LAK gives MgHfPd₂ [Fm-3m] (+3% biaxial strain parallel to (111)) an atomic volume of 18 A^3/atom.

PBEsol gives Zr₂CuP [Amm2] a Poisson's ratio νH in the Hill approximation of 0.259, a speed of sound (longitudinal, polycrystalline) of 6.350 km/s, a transverse sound velocity vt of the polycrystalline aggregate of 3.622 km/s and a θD from elastic constants of 469.4 K.

PBEsol gives Ca₃LaFe₄C₄ [I4mm] a lowest zone-center optical phonon frequency (negative if imaginary) of 92.09 cm⁻¹.

AM05 predicts that MgZn₃TeSe₃ [Pm] has an E_f of -0.7 eV atom⁻¹.

HSE06 gives Hf2ZnGa [Fm-3m] a computed energy band gap of 0.0 eV.

CAM-B3LYP gives AgScS₂ [P-4m2] a computed direct band gap of 6.300 eV.

HISS predicts that Al₃N₂As [I-4m2] (lattice fixed to that of Al₃N₂P) (remark: doubtful) has a computed direct band gap of 1.266 eV.

EV93 predicts that MgBe₄SSe₄ [I-4m2] (remark: doubtful) has a hole effective mass (harmonic mean over directions) of 0.602 m0.